Relaxed structures from a DFT study of Zn on Ga's site in GaAlSb2 (P-4m2)

They can include metastable forms and reference structures, such as a clean host or a free molecule. Learned potentials proposed many of the starting structures, and made any amorphous part.

A periodic cell (Al12Ga11Sb24Zn, charge -1), relaxed in r2SCAN+rVV10 with forces of up to 0.12 eV/Å left:
48
Lattice="-4.3383 -8.6766 -6.1288 4.3383 -8.6766 6.1288 -8.6766 4.3383 6.1288" pbc="T T T"
Al -2.197 -10.868 -3.075
Al -6.479 -6.491 -3.08
Al -2.197 -6.482 -3.07
Sb -2.168 -8.676 -1.556
Sb -2.158 -13.029 -1.53
Sb -6.505 -8.674 -1.544
Sb -6.507 -4.335 -1.522
Sb -2.15 -4.325 -1.521
Ga -0.007 -13.04 0.031
Ga -4.331 -8.679 -0.017
Ga -0.01 -8.675 -0.013
Ga -8.697 -4.334 -0.026
Ga -4.328 -4.327 -0.006
Ga 0.003 -4.317 0.033
Sb 0.006 -15.221 1.5
Sb -4.337 -10.846 1.509
Sb -0.002 -10.844 1.507
Sb -8.685 -6.503 1.517
Sb -4.343 -6.508 1.511
Sb 0 -6.512 1.513
Sb -8.689 -2.172 1.522
Sb -4.328 -2.162 1.523
Sb 0.002 -2.132 1.497
Al -6.495 -10.87 3.072
Al -2.168 -10.845 3.061
Al 2.153 -10.823 3.073
Al -6.514 -6.51 3.063
Al -2.171 -6.512 3.061
Al 2.156 -6.539 3.076
Al -6.508 -2.157 3.059
Al -2.139 -2.183 3.056
Sb -6.543 -13.014 4.62
Sb -6.524 -8.683 4.599
Sb -2.174 -8.679 4.603
Sb 2.215 -8.683 4.619
Sb -6.504 -4.333 4.596
Sb -2.177 -4.345 4.606
Sb -6.514 0.011 4.601
Zn -8.673 -13.013 6.128
Ga -4.35 -8.677 6.127
Ga 0.028 -8.684 6.092
Ga -4.34 -4.346 6.145
Ga 0.007 -4.349 6.122
Ga -4.335 0.001 6.122
Sb 0.01 -6.523 7.641
Sb -4.339 -6.518 7.666
Sb -4.34 -2.166 7.657
Al -2.149 -6.48 9.199

A periodic cell (Al24Ga23Sb48Zn, charge -1), relaxed in r2SCAN+rVV10:
96
Lattice="8.6766 0 -12.2576 4.3383 13.0149 -6.1288 8.6766 4.3383 12.2576" pbc="T T T"
Al 10.877 10.831 -15.33
Sb 10.844 8.672 -13.775
Sb 10.853 13.015 -13.796
Sb 15.183 13.014 -13.803
Ga 8.68 8.674 -12.251
Ga 13.017 8.673 -12.254
Ga 8.69 13.015 -12.265
Ga 13.021 13.015 -12.27
Ga 8.675 4.326 -12.224
Sb 8.676 2.145 -10.754
Sb 8.673 6.512 -10.728
Sb 13.016 6.502 -10.733
Sb 8.681 10.846 -10.74
Sb 13.017 10.848 -10.735
Sb 17.352 15.173 -10.739
Al 6.538 2.184 -9.203
Al 10.816 2.186 -9.204
Al 6.508 6.523 -9.181
Al 10.844 6.512 -9.189
Al 10.847 10.85 -9.194
Al 15.187 10.847 -9.195
Al 6.523 10.876 -9.182
Sb 6.505 4.345 -7.652
Sb 15.187 8.679 -7.65
Sb 10.855 13.017 -7.651
Sb 15.194 13.015 -7.652
Sb 10.854 4.344 -7.647
Sb 6.496 8.695 -7.645
Sb 10.84 8.682 -7.649
Sb 6.478 13.014 -7.634
Ga 8.659 13.014 -6.162
Ga 4.344 4.339 -6.125
Ga 8.679 4.34 -6.131
Ga 13.016 4.339 -6.118
Ga 4.335 8.693 -6.094
Ga 8.666 8.685 -6.125
Ga 13.012 8.68 -6.131
Ga 13.024 13.017 -6.13
Ga 17.364 13.021 -6.126
Sb 4.34 2.17 -4.611
Sb 8.678 2.167 -4.609
Sb 4.336 6.503 -4.602
Sb 8.676 6.509 -4.606
Sb 13.012 6.516 -4.606
Sb 13.016 10.848 -4.604
Sb 17.355 10.848 -4.602
Sb 4.337 10.875 -4.626
Sb 8.662 10.857 -4.606
Sb 13.015 15.183 -4.598
Sb 17.367 15.191 -4.604
Al 2.184 2.141 -3.051
Al 6.509 2.169 -3.067
Al 10.847 2.172 -3.066
Al 2.171 6.499 -3.054
Al 6.506 6.508 -3.061
Al 10.843 6.508 -3.063
Al 15.17 6.482 -3.05
Al 6.476 10.83 -3.076
Al 10.836 10.845 -3.071
Al 15.185 10.837 -3.056
Al 15.195 15.185 -3.066
Sb 2.158 4.326 -1.52
Sb 6.503 4.338 -1.521
Sb 10.841 4.34 -1.521
Sb 15.208 4.338 -1.507
Sb 6.515 8.674 -1.515
Sb 10.848 8.679 -1.52
Sb 15.193 8.666 -1.519
Sb 10.849 13.013 -1.524
Sb 15.184 13.014 -1.521
Ga 4.329 4.327 0.002
Ga 8.674 4.333 -0.001
Ga 13.033 4.338 -0.028
Zn 17.349 4.342 -0.002
Ga 8.681 8.669 0.009
Ga 13.022 8.67 0.003
Ga 8.666 13.012 -0.013
Ga 13.016 13.019 0.01
Sb 4.325 2.157 1.523
Sb 8.68 6.499 1.532
Sb 13.027 6.498 1.524
Sb 8.682 10.846 1.522
Sb 13.017 10.843 1.527
Sb 13.015 15.183 1.54
Al 6.496 2.169 3.062
Al 6.507 6.505 3.069
Al 10.857 6.505 3.064
Al 10.848 10.855 3.073
Al 10.832 15.212 3.076
Sb 6.51 4.336 4.612
Sb 10.845 4.338 4.61
Sb 10.846 8.677 4.607
Sb 10.856 13.027 4.608
Ga 8.678 4.337 6.144
Ga 8.678 8.669 6.14
Sb 8.676 6.505 7.672

A periodic cell (Al12Ga11Sb24Zn, charge -1), relaxed in HSE06:
48
Lattice="-4.3383 -8.6766 -6.1288 4.3383 -8.6766 6.1288 -8.6766 4.3383 6.1288" pbc="T T T"
Al -2.192 -10.867 -3.073
Al -6.48 -6.49 -3.075
Al -2.191 -6.483 -3.068
Sb -2.169 -8.676 -1.555
Sb -2.161 -13.028 -1.534
Sb -6.507 -8.675 -1.547
Sb -6.506 -4.332 -1.527
Sb -2.156 -4.324 -1.527
Ga -0.008 -13.037 0.027
Ga -4.335 -8.676 -0.016
Ga -0.01 -8.676 -0.009
Zn -13.011 -4.338 0.001
Ga -8.694 -4.334 -0.025
Ga -4.331 -4.328 -0.003
Ga 0.002 -4.319 0.028
Sb 0.007 -15.204 1.516
Sb -4.334 -10.845 1.511
Sb -0.001 -10.845 1.512
Sb -8.682 -6.503 1.521
Sb -4.339 -6.508 1.518
Sb -0.001 -6.511 1.516
Sb -8.684 -2.172 1.526
Sb -4.329 -2.162 1.525
Sb 0.002 -2.151 1.515
Al -6.492 -10.867 3.068
Al -2.167 -10.845 3.059
Al 2.155 -10.823 3.07
Al -6.512 -6.511 3.062
Al -2.169 -6.513 3.062
Al 2.156 -6.536 3.072
Al -6.506 -2.161 3.058
Al -2.143 -2.184 3.058
Sb -6.525 -13.013 4.602
Sb -6.521 -8.682 4.594
Sb -2.18 -8.68 4.598
Sb 2.195 -8.682 4.605
Sb -6.507 -4.336 4.592
Sb -2.178 -4.346 4.602
Sb -6.512 0.006 4.595
Ga -4.351 -8.677 6.13
Ga 0.019 -8.68 6.095
Ga 0.005 -4.35 6.125
Ga -4.343 -4.344 6.143
Ga -4.336 0 6.125
Sb 0.012 -6.522 7.647
Sb -4.336 -6.515 7.666
Sb -4.338 -2.167 7.659
Al -2.147 -6.484 9.198

A periodic cell (Al12Ga11Sb24Zn, net moment 1 μB), relaxed in HSE06:
48
Lattice="-4.3383 -8.6766 -6.1288 4.3383 -8.6766 6.1288 -8.6766 4.3383 6.1288" pbc="T T T"
Al -2.185 -10.862 -3.075
Al -6.488 -6.493 -3.076
Al -2.182 -6.485 -3.072
Sb -2.166 -13.032 -1.529
Sb -6.51 -8.675 -1.535
Sb -2.169 -8.675 -1.543
Sb -6.504 -4.329 -1.522
Sb -2.16 -4.319 -1.521
Ga -0.005 -13.04 0.005
Ga -4.336 -8.675 -0.019
Ga -8.689 -4.335 -0.031
Ga -4.332 -4.328 -0.006
Ga 0.004 -4.315 0.01
Sb 0.005 -15.203 1.534
Sb -4.336 -10.846 1.514
Sb -0.002 -10.849 1.518
Sb -8.68 -6.503 1.527
Sb -4.342 -6.508 1.522
Sb -0.003 -6.509 1.522
Sb -8.681 -2.171 1.53
Sb -4.331 -2.16 1.531
Sb 0 -2.151 1.532
Al -6.492 -10.871 3.059
Al -2.17 -10.845 3.051
Al 2.159 -10.821 3.058
Al -6.511 -6.511 3.056
Al -2.172 -6.511 3.055
Al 2.158 -6.537 3.062
Al -6.506 -2.162 3.054
Al -2.15 -2.181 3.058
Sb -6.526 -13.013 4.616
Sb -6.517 -8.686 4.596
Sb -2.179 -8.679 4.601
Sb 2.192 -8.681 4.617
Sb -6.504 -4.337 4.598
Sb -2.177 -4.349 4.606
Sb -6.509 0.007 4.601
Ga -4.348 -8.678 6.121
Ga 0.014 -8.68 6.089
Ga -8.682 -4.337 6.11
Ga -4.34 -4.343 6.134
Ga 0.003 -4.349 6.119
Ga -4.337 0 6.124
Sb -4.334 -6.515 7.669
Sb 0.009 -6.521 7.652
Sb -4.338 -2.171 7.664
Al -2.148 -6.483 9.191
Zn -4.335 -4.339 12.249

A periodic cell (Al12Ga11Sb24Zn, charge -1), relaxed in DD-RSH-CAM:
48
Lattice="-4.3383 -8.6766 -6.1288 4.3383 -8.6766 6.1288 -8.6766 4.3383 6.1288" pbc="T T T"
Al -2.191 -10.868 -3.071
Al -6.482 -6.488 -3.073
Al -2.19 -6.48 -3.066
Sb -6.508 -8.675 -1.553
Sb -2.168 -8.676 -1.562
Sb -2.161 -13.03 -1.539
Sb -6.504 -4.33 -1.531
Sb -2.154 -4.322 -1.531
Ga -0.007 -13.035 0.027
Ga -4.334 -8.675 -0.017
Ga -0.01 -8.676 -0.01
Zn -13.011 -4.338 0.002
Ga -8.692 -4.333 -0.024
Ga -4.329 -4.328 -0.001
Ga 0.003 -4.321 0.028
Sb 0.007 -15.197 1.528
Sb -4.333 -10.844 1.515
Sb -0.002 -10.844 1.516
Sb -8.682 -6.503 1.527
Sb -4.34 -6.508 1.524
Sb -0.003 -6.512 1.521
Sb -8.684 -2.173 1.533
Sb -4.329 -2.161 1.532
Sb 0.002 -2.158 1.527
Al -6.491 -10.865 3.065
Al -2.168 -10.845 3.058
Al 2.153 -10.824 3.068
Al -6.512 -6.511 3.061
Al -2.17 -6.513 3.063
Al 2.155 -6.535 3.069
Al -6.506 -2.16 3.058
Al -2.145 -2.186 3.061
Sb -6.519 -13.013 4.59
Sb -6.521 -8.682 4.587
Sb -2.182 -8.68 4.592
Sb 2.189 -8.682 4.593
Sb -6.506 -4.335 4.586
Sb -2.179 -4.348 4.598
Sb -6.512 0.006 4.588
Ga -4.352 -8.678 6.13
Ga 0.017 -8.681 6.093
Ga 0.005 -4.351 6.125
Ga -4.344 -4.344 6.144
Ga -4.336 0 6.125
Sb -4.337 -6.516 7.672
Sb 0.014 -6.524 7.652
Sb -4.338 -2.166 7.665
Al -2.146 -6.486 9.195

A periodic cell (Al12Ga11Sb24Zn, net moment 1 μB), relaxed in DD-RSH-CAM:
48
Lattice="-4.3383 -8.6766 -6.1288 4.3383 -8.6766 6.1288 -8.6766 4.3383 6.1288" pbc="T T T"
Al -2.183 -10.864 -3.072
Al -6.49 -6.491 -3.073
Al -2.181 -6.483 -3.069
Sb -2.167 -8.675 -1.55
Sb -2.165 -13.034 -1.535
Sb -6.511 -8.675 -1.541
Sb -6.502 -4.327 -1.526
Sb -2.159 -4.317 -1.527
Ga -0.004 -13.039 0.005
Ga -4.335 -8.674 -0.021
Ga -8.687 -4.335 -0.031
Ga -4.33 -4.328 -0.005
Ga 0.005 -4.317 0.009
Sb 0.005 -15.195 1.546
Sb -4.335 -10.844 1.518
Sb -0.003 -10.849 1.523
Sb -8.681 -6.502 1.534
Sb -4.342 -6.508 1.528
Sb -0.005 -6.509 1.527
Sb -8.681 -2.172 1.537
Sb -4.332 -2.16 1.538
Sb 0 -2.159 1.545
Al -6.491 -10.869 3.057
Al -2.17 -10.845 3.05
Al 2.157 -10.822 3.056
Al -6.512 -6.51 3.056
Al -2.173 -6.511 3.055
Al 2.156 -6.536 3.059
Al -6.506 -2.162 3.054
Al -2.152 -2.183 3.061
Sb -6.52 -13.013 4.604
Sb -6.517 -8.686 4.589
Sb -2.182 -8.68 4.594
Sb 2.186 -8.681 4.605
Sb -2.177 -4.351 4.602
Sb -6.503 -4.337 4.591
Sb -6.508 0.008 4.594
Ga -4.35 -8.678 6.122
Ga 0.011 -8.681 6.087
Ga -8.681 -4.338 6.109
Ga -4.341 -4.343 6.136
Ga 0.004 -4.349 6.119
Ga -4.337 0 6.124
Sb -4.335 -6.516 7.675
Sb 0.011 -6.522 7.657
Sb -4.338 -2.17 7.671
Al -2.147 -6.484 9.189
Zn -4.335 -4.339 12.251
